First-principles data

[PBEsol at r²SCAN's lattice] rutile SnO2 in P42/mnm, N on O's site next to N on O's site, charge -1, Cs but nearly C2h symmetry: average distance to 3 neighbouring Sn atoms from the defect N whose closest Sn is nearer = 2.067 Å, ⟨d(N–Sn)⟩ (3 neighbors, defect N with the larger minimum N–Sn distance) = 2.067 Å
[PW6B95-D3(BJ)//ωB97X-D3(BJ)] the gas-phase oxidative addition Pt(CH3)2(cod) + HBr → PtH(CH3)2(cod)Br, cod: 1,5-cyclooctadiene (remark: the same calculation in ωB97M-V missed its lab check on transition metals' reaction enthalpies; the path may end in a higher isomer of the product): enthalpy of reaction at 298 K = -27.0 kJ mol⁻¹
[PBEsol ΔSCF on r²SCAN+rVV10 geometries] bare α-Al2O3(0001), surface O atom (bonded to 3 Al, and to S of the adsorbate; 0.1 Å below the adsorbate-free surface's top heavy atom) beside adsorbed atomic S, coverage 0.73 per nm² (remark: its lab check passed, but had no case like this): O 1s core ionization energy (relative to the vacuum level of the surface with no adsorbate, calibrated using one experimental peak) = 537.30 eV, O 1s binding energy shift relative to the substrate peak = 1.84 eV
[PBEsol on HSE06 geometries] Al2O3 on (0001)-oriented GaN, O vacancy with added 2 H (charge 0; 0.7 Å into the amorphous Al2O3 from the interface at the Ga face (0001) of GaN; nearest its centre are H at 0.9 Å, H at 1.4 Å and Ga at 1.6 Å) in a stack (remark: atoms' shifts narrowly missed their lab check; one small model of the interface; the glass has partly ordered): defect-induced initial-state O 1s CLS of a single atom at 3.2 Å from the centre of the defect = 0.07 eV, defect-induced initial-state O 1s binding-energy shift for one atom 3.4 Å from the defect center (lower-valued of 2 site types at that distance) = -0.17 eV, initial-state O 1s BE shift due to the defect for the atom with the higher of 2 distinct values 3.4 Å from its center = 0.04 eV, defect-induced initial-state Ga 2p CLS of a single atom at 3.4 Å from the centre of the defect = -0.07 eV, defect-induced initial-state Ga 2p CLS of a single atom at 3.9 Å from the centre of the defect = -0.03 eV, defect-induced initial-state O 1s CLS of a single atom at 3.9 Å from the centre of the defect = 0.41 eV
[rev-vdW-DF2] splitting of chemisorbed AlCl2 into adsorbed AlCl and a chlorine adatom on Al-terminated NiAl(100) (remark: this method puts whole depositions too far uphill): surface reaction energy ΔE, each adsorbate in its own cell = -0.57 eV
[RPBE] cobalt diffusion along the CSL heterointerface of Cu(111) and β-phase Si3N4(0001), matched at 9:1 surface cells, rotated by 0°, Si3N4 strained by -0.3% and -0.3% (remark: the same calculation in r2SCAN missed its lab check; an idealized interface): Co_Cu–V_Cu pair migration barrier along [-101] = 1.38 eV, Co_Cu–V_Cu pair migration barrier along [1-21] = 1.38 eV, E_m(Co_i) along [-101], interstitial or interstitialcy = 1.70 eV, E_m(Co_i) along [1-21], interstitial or interstitialcy = 1.70 eV
[ωB97M-V//r²SCAN+rVV10] XeF2 on the bare (111) surface of bixbyite In2O3, coverage 0.56 per nm², reacted: split into XeF (on O) and F (on In), 1 Xe-F bond opened (remark: not checked against measurements; other products may be lower): reactive adsorption energy from the gas (negative if exothermic) = -2.11 eV
[HSE06 ΔSCF on r²SCAN+rVV10 geometries] pristine monoclinic ZrO2(-111), surface Zr atom (bonded to 6 O, and to N of the adsorbate; 1.1 Å below the adsorbate-free surface's top heavy atom) beside intact adsorbed NH3, coverage 0.75 per nm² (remark: its lab check passed, but had no case like this; its calibration, in a metal, may not carry over; less sure for a transition metal in a compound): Zr 3d5/2 core ionization energy (relative to the vacuum level of the surface with no adsorbate, calibrated using one experimental peak) = 186.96 eV
[PBEsol (partly with r²SCAN force constants) + Boltzmann transport (3- and 4-phonon and isotope scattering)] rhombohedral indium gallium zinc oxide (ZnInGaO4) in R3m, rhombohedral, ordered model (remark: not checked against measurements; the real, disordered material conducts heat much less well): c-axis lattice thermal conductivity κ_L at room temperature = 16.7 W/m·K
[r²SCAN on r²SCAN+rVV10 geometries] HfO2(-111) (monoclinic, fluorinated, F coverage 18.3 nm⁻²), C atom (bonded to 3 H and Si; one of 3 alike) of intact adsorbed SiMe3(OMe), coverage 0.76 per nm² (remark: the surface is metastable, as it has a lower form; a bond of the surface opens): Q_Bader of C (ground state) = -0.79 e, q_Bader(C) with the core hole (hole charge included) = -1.40 e, ΔN_Bader of the adsorbate (core-hole state minus ground state, overestimates charge transfer) = 0.06, difference between the highest and lowest initial-state C 1s shifts of like atoms = 0.45 eV
[ωB97M-V//ωB97X-D3(BJ)] gas-phase reaction Hf(MeCp)2(CH3)2 + Si(OH)2(OSiH3)2 → Hf(OSi(OH)(OSiH3)2)(MeCp)2(CH3) + CH4, second reactant: a molecular model of a geminal silanol; surface modeled: silica (remark: not checked against measurements): enthalpy of reaction at 298 K = -213.9 kJ mol⁻¹, Gibbs free energy change for the reaction at 100 °C and 1 bar = -187.0 kJ mol⁻¹, Gibbs free energy change for the reaction at 200 °C and 1 bar = -178.5 kJ mol⁻¹, Gibbs free energy change for the reaction at 300 °C and 1 bar = -169.7 kJ mol⁻¹, Gibbs free energy change for the reaction at 400 °C and 1 bar = -160.6 kJ mol⁻¹
[LAK on r²SCAN geometries] amorphous indium zinc oxide with an atomic In:Zn ratio of 1:3, Zn atom (bonded to 4 O at 1.91 to 2.00 Å), defect-free, quenched sample 7 (remark: such values missed their lab check; a learned potential made the glass): ⁶⁷Zn quadrupolar coupling constant C_Q = -15.6 MHz